With DFT (r2SCAN), we obtain for Ta at the Ga position (Ta_Ga) in zinc blende GaP in F-43m, No. 216 (net spin 2 μB at charge 0 and 1 μB at charge -1) (remark: the spin is unsure; such barriers missed their lab check, and real ones can be far lower) a height of the crossing point above the initial-state minimum in the configuration coordinate diagram, electron capture at q = 0 of 0.01 eV and a Marcus activation energy for electron capture by the defect in charge state 0 of 0.01 eV.

With ωB97M-V/SMD//B3LYP-D4 with no outer waters, we obtain for [Zr(OH)2(H2O)6]²⁺ + C6H6O3 = [Zr(C6H5O3)(OH)(H2O)4]²⁺ + 3 H2O (aqueous) (ligand, in any protonation state: maltolate) (remark: not checked against measurements, and ωB97M-V/SMD's mean absolute error on binding constants is 9.3 log units) a decimal logarithm of the equilibrium constant K at 25 °C of 11.3 and a standard reaction free energy ΔG° at 25 °C of -64.7 kJ mol⁻¹.

Calculations on a bilayer of PtSSe (Se-Pt-S from the bottom) on PtS2 in AbC BaC stacking (sites lettered from the bottom, anions in capitals, strained to a common lattice) with rev-vdW-DF2 (remark: not checked against measurements; sensitive to the choice of valence shells) yield a relative stacking energy (AbC AcB set to zero) of 14.27 meV per unit cell and a vertical distance between the nearest atomic planes of adjacent layers of 2.896 Å.

With BEEF-vdW on rev-vdW-DF2 geometries, we obtain for an ordered monolayer of the sulfonic acid C6H6O3S (R-SO3H → RSO3* + ½ H2, R = phenyl) on clean Ta(110) single-crystal surface (remark: this kind of calculation missed its lab check; at one density or more, a packing with broken molecules is lower, so the layer may not last; at one density or more, a ring has leant over, and binds through its carbons) a grafting density giving the lowest per-molecule energy (of 3.72, 4.35 and 5.21) of 3.72 molecules/nm².